PBEsol gives EuMnCoAs₂ (I-4m2) (uniaxially strained by +2.4% along [110], zero transverse strain) a net magnetic moment μ of 1.37 μB per atom.
PBE gives BaCo₂Al₉ (P6/mmm) a net magnetic moment μ of 0.00 μB per atom.
PBEsol gives Al2RuFeO6 (R3) (+1.5% biaxial strain in the (0001) plane) (remark: doubtful) a net magnetic moment μ of 0.33 μB per atom.
PBE+U predicts that Mn₂BiBr (P3m1) (fixed Mn₂BiCl cell) has a net magnetic moment μ of 0.00 μB per atom.
PBE gives FeCoPtNi₅ (P4/mmm) (uniaxially strained by +2.4% along [110], zero transverse strain) a net magnetic moment μ of 1.03 μB per atom.
optB88-vdW predicts that Mn2Fe3 (Fmmm) (-3.6% biaxial strain in the (001) plane) has a net magnetic moment μ of 1.47 μB per atom.
r2SCAN gives Rb2VF7 (Pmmn) a net magnetic moment μ of 0.00 μB per atom.
LAK gives lacunar spinel Mo₄GaSe₈ (biaxially strained by +1.6% in the (001) plane) a net magnetic moment μ of 0.08 μB per atom.